DFT results

We ran PBEsol ΔSCF on r2SCAN+rVV10 geometries on a C atom (in C5H2F6O2; bonded to 3 F and C; one of 2 alike) of reacted hexafluoroacetylacetone (enol) (inserted into a surface Si-Si bond) on OH/H-terminated Si(100)-(2×1) (one of each per dimer, all OH on the same side of the dimer row) (0.85 nm⁻² coverage) (remark: not checked against measurements; other products may be lower; less sure, as electrons probably drifted into a level that the hole pulls down) and found that its C 1s BE shift relative to the C site in gaseous H(hfac) with bonds to 3 F and C and heavy-atom neighbors at 1.34, 1.34, 1.34 and 1.52 Å is -2.76 eV.

We ran r2SCAN ΔSCF on r2SCAN+rVV10 geometries on a C atom (in C2H6N; bonded to 3 H and N; one of 2 alike) of reacted ZrCp(NMe2)3 (split into C9H17N2Zr (on O) and C2H6N (on Si)) on dried amorphous SiO2, with strained, exposed Si and 1.4 free OH per nm² (coverage 0.69 per nm²) (remark: not checked against measurements; one small patch, and a learned potential made the glass; the surface is metastable, as it has a lower form; other products may be lower) and found that its C 1s CLS w.r.t. C coordinated to 3 H and 1 N in the free CpZr(NMe2)3 molecule is 0.31 eV, its initial-state part of the C 1s shift (relative to C bonded to 3 H and N in gaseous ZrCp(NMe2)3) is 0.79 eV and its final-state (screening) part of the C 1s shift (relative to C bonded to 3 H and N in gaseous ZrCp(NMe2)3) is -0.48 eV.

We ran RPBE ΔSCF on r2SCAN+rVV10 geometries on a C atom (in C5H4; bonded to 2 C, and to 3 Ru of the surface) of the adsorbed product of the step C5H5* → C5H4* + H* (earlier: Cp is adsorbed alone) on bare Ru(0001) surface (0.99 nm⁻² coverage) (remark: not checked against measurements; the product may have lower forms) and found that its core-level C 1s binding-energy shift (relative to C bonded to H and 2 C in gaseous CpH, 1.35 and 1.46 Å from its heavy neighbours, after adding the adsorbate-free surface's work function) is -1.59 eV.

When a C atom (bonded to 3 F and C; one of 2 alike) of intact adsorbed hexafluoroacetylacetone (enol) on clean (110)-oriented NiAl surface (1.08 nm⁻² coverage) is calculated with r2SCAN ΔSCF on r2SCAN+rVV10 geometries (remark: not checked against measurements), the core-level C 1s binding-energy shift (relative to C bonded to 3 F and C in gaseous Hhfac, 1.34, 1.34, 1.34 and 1.52 Å from its heavy neighbours, after adding the adsorbate-free surface's work function) is -2.70 eV, the initial-state part of the C 1s shift (relative to C bonded to 3 F and C in gaseous Hhfac, 1.34, 1.34, 1.34 and 1.52 Å from its heavy neighbours, after adding the adsorbate-free surface's work function) is -0.47 eV and the final-state (screening) part of the C 1s shift (relative to C bonded to 3 F and C in gaseous Hhfac, 1.34, 1.34, 1.34 and 1.52 Å from its heavy neighbours, after adding the adsorbate-free surface's work function) is -2.23 eV.

We ran RPBE ΔSCF on r2SCAN+rVV10 geometries on a C atom (bonded to H, 2 C and Ru; one of 3 alike) of intact adsorbed (2,4-dimethylpentadienyl)(ethylcyclopentadienyl)ruthenium on bare W(110) surface (0.88 nm⁻² coverage) (remark: not checked against measurements; partly dissociated, with a bond stretched by over 18%) and found that its core-level C 1s binding-energy shift (relative to C bonded to H, 2 C and Ru in gaseous Ru(EtCp)(dmpd), 1.43, 1.43 and 2.22 Å from its heavy neighbours, after adding the adsorbate-free surface's work function) is -0.39 eV.

When a C atom (in C5H9O2; bonded to 3 H and C; one of 2 alike) of reacted acetylacetone (enol) (turned into C5H9O2 (with H from the slab, on Si)) on H/Si<sub>0.5</sub>Ge<sub>0.5</sub>(100)-(2×1) with two H per dimer, one on each atom (0.82 nm⁻² coverage) is calculated with PBEsol ΔSCF on r2SCAN+rVV10 geometries (remark: not checked against measurements; one random arrangement of the alloy; other products may be lower), the shift in carbon 1s binding energy from that of carbon bonded to 3 H and one C and lying 1.49 Å from its heavy neighbour in gaseous acetylacetone (Hacac) is -1.98 eV.

When a C atom (bonded to 2 H, N and C; one of 3 alike) of intact adsorbed NEt3 on amorphous HfO2 with 6.7 OH per nm² (coverage 0.84 per nm²) is calculated with r2SCAN ΔSCF on r2SCAN+rVV10 geometries (remark: not checked against measurements; one small patch, and a learned potential made the glass), the core-level C 1s binding-energy shift (relative to C bonded to 2 H, N and C in gaseous NEt3) is -1.00 eV, the initial-state part of the C 1s shift (relative to C bonded to 2 H, N and C in gaseous NEt3) is 0.29 eV and the final-state (screening) part of the C 1s shift (relative to C bonded to 2 H, N and C in gaseous NEt3) is -1.29 eV.

We ran r2SCAN ΔSCF on r2SCAN+rVV10 geometries on a C atom (bonded to 3 H and C; one of 3 alike) of intact adsorbed tBuCOOH on Mo(110) surface with a 1/2 ML (2×1) oxygen overlayer in threefold sites (0.89 nm⁻² coverage) (remark: not checked against measurements; the hole is probably overscreened in this small cell; a charge-transfer final state, so the main line may lie higher) and found that its core-level C 1s binding-energy shift (relative to C bonded to 3 H and C in gaseous tBuCOOH, after adding the adsorbate-free surface's work function) is 0.03 eV and its final-state (screening) part of the C 1s shift (relative to C bonded to 3 H and C in gaseous tBuCOOH, after adding the adsorbate-free surface's work function) is -0.88 eV.